Calculated properties

We ran r2SCAN+rVV10 on K<sub>3</sub>Ga<sub>2</sub>As<sub>2</sub> (Immm, no. 71) and found that its optical reflectivity R at 450 nm is 28 %, its optical reflectivity R at 550 nm is 30 %, its optical reflectivity R at 633 nm is 27 % and its optical reflectivity R at 650 nm is 27 %.
When B2 MgTl (Pm-3m) is calculated with r2SCAN, the optical reflectivity R at 450 nm is 75 %, the optical reflectivity R at 550 nm is 28 %, the optical reflectivity R at 633 nm is 93 % and the optical reflectivity R at 650 nm is 94 %.
We ran r2SCAN on CaLaCuSi<sub>3</sub> (Fmmm, no. 69) and found that its optical reflectivity R at 450 nm is 45 %, its optical reflectivity R at 550 nm is 45 %, its optical reflectivity R at 633 nm is 42 % and its optical reflectivity R at 650 nm is 41 %.
We ran r2SCAN on LaIrGe (I41md) and found that its optical reflectivity R at 450 nm is 48 %, its optical reflectivity R at 550 nm is 52 %, its optical reflectivity R at 633 nm is 53 % and its optical reflectivity R at 650 nm is 51 %.
We ran r2SCAN on ZrNiZnAl (F-43m, no. 216) and found that its optical reflectivity R at 450 nm is 48 %, its optical reflectivity R at 550 nm is 40 %, its optical reflectivity R at 633 nm is 47 % and its optical reflectivity R at 650 nm is 48 %.
We ran r2SCAN on Zr<sub>3</sub>IrAu<sub>2</sub>Zn<sub>3</sub> (P-62m, no. 189) and found that its optical reflectivity R at 450 nm is 50 %, its optical reflectivity R at 550 nm is 51 %, its optical reflectivity R at 633 nm is 48 % and its optical reflectivity R at 650 nm is 47 %.
We ran r2SCAN on Sc<sub>2</sub>MgIn<sub>5</sub> (Amm2, no. 38) and found that its optical reflectivity R at 450 nm is 56 %, its optical reflectivity R at 550 nm is 64 %, its optical reflectivity R at 633 nm is 66 % and its optical reflectivity R at 650 nm is 66 %.
When Zr3TiCu2 (P4mm) is calculated with r2SCAN, the optical reflectivity R at 450 nm is 65 %, the optical reflectivity R at 550 nm is 59 %, the optical reflectivity R at 633 nm is 58 % and the optical reflectivity R at 650 nm is 59 %.
We ran r2SCAN on ScNiP (P2<sub>1</sub>/m, no. 11) and found that its optical reflectivity R at 450 nm is 46 %, its optical reflectivity R at 550 nm is 47 %, its optical reflectivity R at 633 nm is 50 % and its optical reflectivity R at 650 nm is 50 %.
We ran r2SCAN on Y<sub>2</sub>NiAl<sub>3</sub> (P6<sub>3</sub>/mmc, no. 194) and found that its optical reflectivity R at 450 nm is 53 %, its optical reflectivity R at 550 nm is 52 %, its optical reflectivity R at 633 nm is 52 % and its optical reflectivity R at 650 nm is 52 %.
We ran r2SCAN on MgZrCuAu (F-43m, no. 216) and found that its optical reflectivity R at 450 nm is 39 %, its optical reflectivity R at 550 nm is 50 %, its optical reflectivity R at 633 nm is 46 % and its optical reflectivity R at 650 nm is 48 %.
We ran r2SCAN on Ba<sub>2</sub>IrGa<sub>3</sub> (P6<sub>3</sub>/mmc, no. 194) and found that its optical reflectivity R at 450 nm is 44 %, its optical reflectivity R at 550 nm is 42 %, its optical reflectivity R at 633 nm is 47 % and its optical reflectivity R at 650 nm is 46 %.
When Mg<sub>3</sub>RuGa<sub>2</sub> (Immm, no. 71) is calculated with r2SCAN, the optical reflectivity R at 450 nm is 47 %, the optical reflectivity R at 550 nm is 49 %, the optical reflectivity R at 633 nm is 56 % and the optical reflectivity R at 650 nm is 56 %.
We ran r2SCAN on ordered Hf<sub>0.5</sub>Ti<sub>0.5</sub>As (P-6m2, no. 187) and found that its optical reflectivity R at 450 nm is 41 %, its optical reflectivity R at 550 nm is 43 %, its optical reflectivity R at 633 nm is 52 % and its optical reflectivity R at 650 nm is 53 %.
We ran r2SCAN on HfZr<sub>2</sub>Ga<sub>9</sub> (P4/mmm, no. 123) and found that its optical reflectivity R at 450 nm is 61 %, its optical reflectivity R at 550 nm is 55 %, its optical reflectivity R at 633 nm is 61 % and its optical reflectivity R at 650 nm is 63 %.
We ran r2SCAN on Ti<sub>3</sub>Nb<sub>2</sub>Ir (Cmmm, no. 65) and found that its optical reflectivity R at 450 nm is 59 %, its optical reflectivity R at 550 nm is 60 %, its optical reflectivity R at 633 nm is 59 % and its optical reflectivity R at 650 nm is 59 %.
We ran r2SCAN+rVV10 on Ca2P (Fm-3m) and found that its optical reflectivity R at 450 nm is 20 %, its optical reflectivity R at 550 nm is 18 %, its optical reflectivity R at 633 nm is 21 % and its optical reflectivity R at 650 nm is 22 %.
We ran r2SCAN on Sc<sub>2</sub>PSe (R-3m, no. 166) and found that its optical reflectivity R at 450 nm is 32 %, its optical reflectivity R at 550 nm is 28 %, its optical reflectivity R at 633 nm is 25 % and its optical reflectivity R at 650 nm is 25 %.
When RhAuIn<sub>2</sub> (P4/mmm, no. 123) is calculated with r2SCAN, the optical reflectivity R at 450 nm is 51 %, the optical reflectivity R at 550 nm is 59 %, the optical reflectivity R at 633 nm is 59 % and the optical reflectivity R at 650 nm is 58 %.
We ran r2SCAN on Mg<sub>3</sub>Rh<sub>4</sub>B<sub>2</sub> (P2/m, no. 10) and found that its optical reflectivity R at 450 nm is 49 %, its optical reflectivity R at 550 nm is 55 %, its optical reflectivity R at 633 nm is 54 % and its optical reflectivity R at 650 nm is 54 %.
We ran r2SCAN on tetragonal BiAlPd₆ (P4/mmm) and found that its optical reflectivity R at 450 nm is 65 %, its optical reflectivity R at 550 nm is 66 %, its optical reflectivity R at 633 nm is 63 % and its optical reflectivity R at 650 nm is 62 %.
We ran r2SCAN on dimanganese arsenide (Mn<sub>2</sub>As) (P4/nmm, no. 129) and found that its optical reflectivity R at 450 nm is 44 %, its optical reflectivity R at 550 nm is 47 %, its optical reflectivity R at 633 nm is 46 % and its optical reflectivity R at 650 nm is 47 %.
When LaRh6Sn4 (P-6m2) is calculated with r2SCAN, the optical reflectivity R at 450 nm is 50 %, the optical reflectivity R at 550 nm is 54 %, the optical reflectivity R at 633 nm is 54 % and the optical reflectivity R at 650 nm is 55 %.
When YMgZn<sub>4</sub> (F-43m, no. 216) is calculated with r2SCAN, the optical reflectivity R at 450 nm is 77 %, the optical reflectivity R at 550 nm is 72 %, the optical reflectivity R at 633 nm is 75 % and the optical reflectivity R at 650 nm is 74 %.